Calculated properties

* CaO4Cl2 (Ccce), sheet, 1 layer: HSE06+D3 ionization potential (IP) 5.76 eV
* RbTlI2 (R3m): HISS computed band gap 3.90 eV
* trigonal CGaNTi3 (P-3m1), Ga-site Sn, 1 in 8: DFT (LDA) electronic density of states near the Fermi level (within about 0.4 eV) 0.409 states/eV per atom
* cubic N4OSr8 (F-43m): vdW-DF-cx formation energy -1.21 eV/atom
* monoclinic C5Nb4V (C2/m), C-site B (next to 4 Nb and 2 V), 1 in 15: DFT-HSE06 electronic density of states near the Fermi level (within about 0.4 eV) 0.304 states/eV per atom
* tetragonal RhRu4Ti5 (P4/mmm), (110) slab, 8.6 Å film: DFT-HSE06 (remark: doubtful: it includes the strain energy of another functional's geometry) surface energy γ 2.68 J/m²
* moganite (O2Si) (C2/c), Si-site Yb (site 2 of 2), 1 in 12: DFT-r2SCAN computed largest gap near EF 5.256 eV, computed gap between the highest occupied and lowest unoccupied levels 0.362 eV; vs experimental value: undoped O2Si (phase not stated): band gap 9.0 eV (indirect)
* rhombohedral I2Sr (R-3m): r²SCAN+D4 computed band gap 4.21 eV
* monoclinic ClF2NaSn (P21/m), (110) slab, 10.0 Å film: DFT-HSE06 computed band gap 4.72 eV
* triclinic AlAsIn5N5 (P1), neutral O at an interstitial site, 24-atom cell, from the pure elements: r²SCAN+D3(BJ) (remark: doubtful: it includes the strain energy of another functional's geometry) formation energy -0.69 eV
* tetragonal Ge2Mg6Sr (P4/mmm), Ge-site Si, 1 in 8: DFT-r2SCAN lattice constant a 4.474 Å, lattice parameter c 10.34 Å, avg. dopant–NN distance (5 neighbors) 2.700 Å, lattice volume change on a per-atom basis -0.301 %
* orthorhombic Nb5Si3 (Fmmm), Nb-site Ta (11-fold site), 1 in 20: DFT-r2SCAN electronic density of states near the Fermi level (within about 0.4 eV) 0.389 states/eV per atom
* trigonal Pb6Se5Te (P-3m1), (10-10) slab, 11.3 Å film: rSCAN computed band gap 0.97 eV
* triclinic Cd4HgS4Se (P1), S-site As (site 4 of 4), 1 in 12: DFT-HSE06 computed largest gap near EF 1.111 eV
* orthorhombic BaCa2Ge6Ni3Sn3 (Fmm2): DFT-PBEsol computed band gap 0.00 eV
* monoclinic Mo4V (C2/m), (001) slab, 5.3 Å film: DFT-PBEsol work function φ 3.88 eV